A defect pair of indium-site beryllium and a vacant phosphorus site (BeIn–VP) in indium(III) phosphide (lowest-energy structure taken separately for each charge) was studied in HSE06, where its relaxation volume (charge state +2, electron reservoir at the VBM) equals 4.0 Å^3, its relaxation volume of the defect with charge +2, electron chemical potential at the CBM equals 32.4 Å^3, its slope of defect formation energy vs. (001) biaxial tensile strain, charge state +2, Fermi level at VBM equals -16 meV/%, its dE_f/dε for uniaxial stress ∥ [110] (ε > 0 in tension, q = +2, EF = E_VBM, min. over orientations) equals -22 meV/% and its maximum strain derivative of the defect formation energy over orientations, uniaxial tension along [110], charge state +2, Fermi level at the VBM equals 6 meV/%.
Se on Si's site at the 30° Shockley partial in elemental silicon (Fd-3m) (Burgers vector 1/6⟨112⟩, line along ⟨110⟩, glide plane (111), core structure: glide set, with its core atoms paired along the line, one defect per 15.4 Å of line) was studied in r2SCAN (remark: this method missed its lab check), where its defect–dislocation binding energy at EF = EV + 0.14 eV, positive for attraction equals 0.55 eV and its defect–dislocation binding energy at EF = EV + 0.73 eV, positive for attraction equals 0.95 eV.
Within PBEsol, the band of the bend of OH bonded to two Zn (the lower in wavenumber of 2 such; one mode per cell) at the reacting site after the step O-H* + O-SiH2(NEt2)* → (O)2SiH2* + HNEt2 (earlier: SiH2(NEt2)2 binds at O-H and loses NEt2 as HNEt2) on amorphous InGaZnO4 with 6.9 OH/nm² (computational cell 1.2 nm² in area) (remark: not checked against measurements; one small patch, and a learned potential made the glass; the product may have lower forms; rough, from few k-points) is found to have a total in-plane IR intensity per cell (both components added) of 9.9 km/mol.
An In atom (bonded to 5 O; to 6 O without the defect; 2.78 Å from the defect) at interstitial H (charge +1; as a hydroxyl; nearest metals In at 2.5 Å, In at 2.6 Å, In at 2.8 Å, Ga at 2.9 Å and In at 3.0 Å) in amorphous indium-gallium oxide (2:1 In:Ga) was studied in LAK on r2SCAN geometries (remark: such values missed their lab check, which had only other elements; a learned potential made the glass; includes a lasting rearrangement of the glass), where its indium-115 quadrupolar coupling C_Q equals 231 MHz.
the water-solvated [TaO(C5H7O2)2(OH)] complex (octahedral, singlet, ligand bound by 4 carbonyl O; ligand, in any protonation state: acetylacetonate) was studied in ωB97M-V/SMD//B3LYP-D4 with 12 explicit outer waters, where its total IAO charge on the outer water molecules equals -0.19 e.
orthorhombic antipolar ZrO2 (space group No. 61, Pbca) containing lanthanum on 12.5% of its cation sites and charge-balancing oxygen vacancies on 3.12% of its O sites (lattice-matched to the polar phase's (111) plane under -2% biaxial strain, own minimum-energy orientation, cation disorder from a single Zr28La4O62 SQS) was studied in HSE06 on r2SCAN+rVV10 geometries (remark: not checked against measurements), where its computed energy band gap (counting any defect levels) equals 5.17 eV.
A C atom (in a molecule with no bond to the surface; bonded to 3 H and C; one of 4 alike) of intact adsorbed Hf(NEtMe)4 on trimethylsilylated α-cristobalite SiO2(101) (2.4 OSiMe3/nm², 2.4 OH/nm²) (0.61 nm⁻² coverage) was studied in PBEsol ΔSCF on r2SCAN+rVV10 geometries (remark: its lab check passed, but had no case like this; one of several forms of this termination), where its C 1s binding energy (referenced to the vacuum level of the adsorbate-free surface, calibrated to one measured line) equals 289.28 eV.
a regular In-O bond near the interface of Al2O3 on In-terminated InP(001) (0.5 Å into the amorphous Al2O3 from interface 1, the upper cation-terminated (001) face of InP against Al2O3, total charge 0, reaction: In-O + H2 → In-H + H-O) was studied in RPBE (remark: one path at one site in one model; the bonds that change differ from those named; may include a change elsewhere in the stack; not checked against measurements), where its barrier for the forward reaction equals 0.24 eV.
Nickel in an interstitial position (Ni_i) in monoclinic hafnium dioxide (spin magnetic moments of 0 and 1 μB in charge states 0 and -1, respectively) was studied in HISS (remark: a lower electronic state was found; one charge is never the lowest (negative U); from an extrapolated curve; such barriers missed their lab check, and real ones can be far lower), where its Marcus activation energy for electron capture by the defect in charge state 0 equals 0.11 eV.
Within PW6B95-D3(BJ)//ωB97X-D3(BJ), the encounter complex for gas-phase conversion of ZrH2Cl2 and AlH3 into ZrH3Cl and AlH2Cl by ligand exchange (spin multiplicity 1) (remark: not checked against measurements) is found to have a relative enthalpy ΔH at 298 K (isolated reactants taken as zero) of -186.3 kJ mol⁻¹.
Within RPBE//rev-vdW-DF2, the reaction Ni(tmeda)Cl2* → Ni(tmeda)Cl* + Cl* on Al/Ni-terminated NiAl(110) precovered with 7.3 CH3 per nm² (1.64 nm² cell, tmeda: tetramethylethylenediamine) (remark: only an estimate, as no saddle converged; may be bound too weakly, as this method favours another spin; it binds differently on the clean surface) is found to have a TS energy shift, covered minus clean surface, gas-referenced of 0.87 eV.
Within r2SCAN, beryllium (P63/mmc) (under uniaxial tension along [10-10], all other stress components relaxed) (remark: not checked against measurements) is found to have a nominal tensile strain at the stress maximum of 20 %.
the reaction SiH3Cl* → SiH2Cl* + H* on Ni/Si-terminated NiSi(111) precovered with 1.3 iPr-amd per nm² (1.54 nm² cell, iPr-amd: N,N'-diisopropylacetamidinate) was studied in optB88-vdW//rev-vdW-DF2 (remark: not checked against measurements; an adsorbed state may be short-lived), where its ΔE_rxn (species adsorbed separately) equals -0.98 eV.
the aqueous conversion of [TiCl(OH)(H2O)4]⁺ (octahedral, doublet) to [TiCl(OH)(H2O)3]⁺ (trigonal bipyramidal, doublet) (balancing H2O in the liquid state) was studied in r2SCAN-D4/SMD//B3LYP-D4 with no outer waters (remark: not checked against measurements), where its ΔG⦵ at 25 °C equals 19.3 kJ mol⁻¹.
Cl loss from SiH2Cl2* to give SiH2Cl* and Cl* on the Si-terminated (10-12) facet of TaSi2 already carrying 15.7 F adatoms per nm² (slab area 1.53 × 10⁻¹⁴ cm² per cell) was studied in harmonic transition-state theory on rev-vdW-DF2 (remark: this method missed its lab check on clean surfaces' barriers; the layer has a lower arrangement that the search missed; the surface itself rearranges; counts from the reactant's rearranged layer; the top may be too high, as its layer is in a higher form than the reactant's; the search may have missed a lower arrangement of the layer; may include a further rebuilding of the surface), where its common logarithm of the reaction probability per surface collision from the gas phase at 300 °C, layer blocking not included equals -27.4.
Within rev-vdW-DF2, Si2H6* → 2 SiH3* on Si-terminated C54 TiSi2(111) with 10.3 CH3/nm² preadsorbed (slab area 1.36 × 10⁻¹⁴ cm² per cell) (remark: the layer has a lower arrangement that the search missed; the barrier may be too high, as the path starts above the reactants' lowest state; the surface itself rearranges; the program warned about an electronic state; counts from the reactant's rearranged layer; the top may be too high, as its layer is in a higher form than the reactant's; may include a further rebuilding of the surface; the barrier may be too low, as DFT didn't follow the whole path) is found to have a Si–Si distance at the transition state (breaking bond) of 4.33 Å, a magnitude of the imaginary frequency at the transition state in the rigid-slab approximation of 48 cm-1, a total net Bader charge of the adsorbed species in the TS geometry of -0.14 e and a zero-point energy correction to the forward activation energy of -0.16 eV.